osmium (Os) (space group No. 194), free-standing 4.1 nm thick (0001) film, number of atomic layers N = 19; RPBE on rescaled r2SCAN geometries (remark: this method missed its lab check on elements' work functions); electron work function 5.15 eV
clean W(110), ordered monolayer of the amine C10H6F17N (R-NH2 → RNH2*, R = 1H,1H,2H,2H-perfluorodecyl), 2.36 molecules/nm², 1 per cell; r2SCAN+rVV10 on rev-vdW-DF2 geometries (remark: this kind of calculation missed its lab check; such changes were mostly too negative); ΔWF upon coating -1.39 eV
the gas-phase dissociation Ru(EtCp)Me⁺ → RuMe⁺ + EtCp; ωB97M-V//ωB97X-D3(BJ) (remark: not checked against measurements; a ground state's spin is unsure); reaction energy for dissociation at 0 K 4.65 eV
reaction cyclo[CH(SiI2)CHCHCHCH]* → cyclo[CH(SiI)CHCHCHCH]* + I* on Si-terminated TiSi(210) (axes b < c < a); harmonic transition-state theory on optB88-vdW//rev-vdW-DF2 (remark: the same calculation in rev-vdW-DF2 missed its lab check on barriers); log10 k_fwd (s⁻¹) at 200 °C 12.3; log10 k_fwd (s⁻¹) at 300 °C 12.3; log10 k_fwd (s⁻¹) at 400 °C 12.3; log10 of the reverse rate constant in s⁻¹ at 300 °C, per site at unit coverages 11.1
gas-phase dissociative ionization e⁻ + SnCl2(NEtMe) → SnCl(NEtMe)⁺ + Cl + 2 e⁻; ωB97M-V//ωB97X-D3(BJ) (remark: not checked against measurements); thermochemical threshold at 0 K 10.01 eV
amorphous form of Ga2O3, O atom (bonded to 4 Ga; 3.53 Å from the defect) at an O vacancy holding one H (charge -1; as H on metal; the missing O was bonded to 3 Ga; nearest metals Ga at 1.3 Å, Ga at 1.6 Å, Ga at 2.6 Å, Ga at 3.5 Å and Ga at 3.5 Å); r2SCAN (remark: such values missed their lab check; a learned potential made the glass; metals trap two of the electrons, and in HSE06 such forms are almost never as stable as charge +1); NQCC C_Q for ¹⁷O 2.89 MHz; η (EFG) 0.53
BHCl(a) → BH(a) + Cl(a) on the Mo(110) facet; harmonic transition-state theory on RPBE//rev-vdW-DF2; log10 k_fwd (s⁻¹) at 200 °C 7.9; log10 k_fwd (s⁻¹) at 300 °C 8.7; log10 k_fwd (s⁻¹) at 400 °C 9.3; log10 of the reverse rate constant in s⁻¹ at 300 °C, per site at unit coverages 3.5
4H-silicon carbide, phosphorus–hydrogen complex (P_{Si}–H_{i}), hexagonal Si site, spin moment 0 μB in charge state +2 and 1 μB in charge state +1, metastable in charge state +2; r2SCAN (remark: one charge is never the lowest (negative U); the pair isn't bound at some charges; this method missed its lab check); double donor level (2+/+) above Ev 1.15 eV; double donor level (2+/+) below Ec 1.46 eV
α-quartz silica, zinc substitutional on silicon (Zn_{Si}), lowest-energy configuration for each charge state; HSE06 (remark: the supercell may bias an open shell's anisotropy; not checked against measurements); gradient of formation energy against tensile biaxial strain, (001) plane, charge -1, p-type limit (EF at VBM) -53 meV/%; strain derivative of the defect formation energy for uniaxial stress along [100] (tensile strain positive), charge state -1, EF at the VBM, minimum over defect orientations -35 meV/%; maximum strain derivative of the defect formation energy over orientations, uniaxial tension along [100], charge state -1, Fermi level at the VBM -6 meV/%
niobium trialuminide (Al3Nb) (space group No. 139), randomly placed Nb atoms on Al sites, DO22 structure, 3.1 defects/100 lattice sites = 4% of Al positions, stationary atoms, avg. over all directions; LDA + Kubo-Greenwood on PBEsol geometries (remark: not checked against measurements; over 15% unsure, as the sampled cells differ; the true value may be far higher, owing to localization; the host has few or slow carriers, so it may be off severalfold); residual electrical resistivity 395 μΩ·cm; residual resistivity per unit defect concentration 130 μΩ cm per % of sites
Ti(HBr)NBr adsorbed on N/Ti-terminated TiN(100); rev-vdW-DF2; net Bader charge of the adsorbate -0.49 e; ΔΦ (after minus before adsorption) at one adsorbate per 1.07 nm² 0.58 eV; ω_max of the adsorbate (harmonic) 1577 cm^-1
OH adsorbed on β-Si3N4(0001) with 6.0 OH and 6.0 NH per nm², intact molecule, surface coverage 0.67 nm^-2; RPBE-D3//r2SCAN+rVV10 (remark: not checked against measurements; a self-trapped state could be lower; the gap nearly closes, so it's sensitive to the cell and method; the surface is metastable, as it has a lower form; at best metastable, as a reacted form is lower in r2SCAN+rVV10); Ead (negative values indicate attraction to the surface) -1.13 eV
wurtzite beryllium oxide (space group No. 186), zinc substitutional on beryllium (Zn_{Be}), defect charge q = 0, orientation-averaged; PBEsol (partly with r2SCAN force constants) + T-matrix and Boltzmann transport (remark: the same calculation in r2SCAN missed its lab check); defect concentration giving ΔκL/κL,0 = −10% at 300 K 6.8e+18 per cm³; defect concentration giving ΔκL/κL,0 = −50% at 300 K 9.2e+19 per cm³
*N2H4 + *F → *NH2NH + *HF over Mo/N-terminated β-phase Mo2N(001); r2SCAN+rVV10//rev-vdW-DF2 (remark: not checked against measurements); energy change of the surface reaction, each species adsorbed on its own 0.85 eV
cyclo-[C(C(CH2)2)CH(O)CHC(C)CHCH] on Ru(0001); r2SCAN+rVV10//rev-vdW-DF2 (remark: the same calculation in rev-vdW-DF2 missed its lab check); formation energy E_f with respect to gaseous CH4, H2O and H2 9.49 eV
freestanding anatase (I41/amd) TiO2 (001) slab with 6 cation layers, cell: 2×2, cell area: 57 Å², H2O uptake: 1 per face per cell; PBEsol on r2SCAN+rVV10 geometries (remark: the same calculation in r2SCAN+rVV10 missed its lab check); E_surf (mean of both faces, relative to the crystal and free H2O at 0 K) 0.71 J m⁻²; [E(slab + n H2O) − E(bare slab) − n E(H2O)]/n -1.390 eV